Calculated properties

1. clean Mo(110), reaction tBuCOOH → C5H9O2* + H* (by C-H scission; tBuCOOH = pivalic acid), 1.12 nm² cell, gas at 10 Pa: transition-state theory on optB88-vdW//r²SCAN+rVV10 (remark: r2SCAN+rVV10 missed its lab check on sticking probabilities; assumes that the H is carried off; with estimated vibrations) log10 of the net rate per site in s⁻¹, ignoring competing reactions (150 °C) 3.3, log10 of the net rate per site in s⁻¹, ignoring competing reactions (250 °C) 4.3, log10 of the net rate per site in s⁻¹, ignoring competing reactions (350 °C) 4.3, log10 of the net rate per site in s⁻¹, ignoring competing reactions (450 °C) 4.3
2. unpassivated, adsorbate-free Ge(001) surface, 2×1, reaction BH3(g) → BH2* + H* (dissociative adsorption; BH2 goes to the Sn atom and H to the Ge atom) at the two atoms of one dimer (bare Ge and bare Sn), 2.56 nm² cell: r²SCAN+rVV10 (remark: not checked against measurements; the adsorbed state is at another site) adsorption energy before reaction (negative if bound) -1.48 eV
3. gaseous Ta(NH2)3, name: triamidotantalum: r²SCAN-D4//ωB97X-D3(BJ) (remark: not checked against measurements; more diffuse functions might bind the anion more; the ion is at best metastable) adiabatic electron affinity 0.05 eV, anion vertical detachment energy 0.04 eV
4. a-InGaZnO (In:Ga:Zn = 4:2:3), In atom (bonded to 5 O; 3.87 Å from the defect) at an O vacancy (charge 0; the missing O was bonded to 2 In, 1 Ga and 1 Zn; nearest metals In at 1.7 Å, Zn at 1.9 Å, In at 2.5 Å, Ga at 2.6 Å and Zn at 3.5 Å): r2SCAN (remark: such values missed their lab check, which had only other elements; a learned potential made the glass; it may ionize in a larger cell) quadrupole coupling C_Q of ¹¹⁵In -262 MHz, field-gradient asymmetry η 0.65